Task: estimate the MS-B86bl result for MoSi2-type Au₂Al.
Answer: mean density of states in a window of roughly ±0.4 eV centred on EF 0.235 states/eV per atom